First-principles data

Formula	Symmetry	Case	Functional	Remark	Highest phonon wavenumber at q = 0 (without LO–TO splitting) [cm-1]
cadmium metastannate (CdSnO$_{3}$)	P2$_{1}$/m	-0.75% uniaxial deformation along [010]	r²SCAN+D3(BJ)	without LO-TO splitting	690
Hg$_{5}$S$_{2}$Se$_{2}$Te	Imm2	-	PET-MAD-S 1.6 (machine-learned potential)	without LO-TO splitting	223
rock-salt YN	Fm-3m	-	rVV10	without LO-TO splitting	187
Zn$_{2}$Au$_{2}$Ba$_{3}$As$_{4}$	P$\bar{3}$m1	-1.5% uniaxial deformation along [1$\bar{1}$00]	SevenNet-l3i5 (machine-learned potential)	without LO-TO splitting	164
Cu$_{4}$SrBa	Immm	-	PET-OMat-S (machine-learned potential)	without LO-TO splitting	170
BiCdMgK$_{3}$O$_{6}$	C2	-	r²SCAN	without LO-TO splitting	527
CaMnSe$_{2}$	R$\bar{3}$m	-	r²SCAN	not the ground state; without LO-TO splitting	230
Al$_{2}$N	R$\bar{3}$m	-	HSE06+D3(BJ)	without LO-TO splitting	629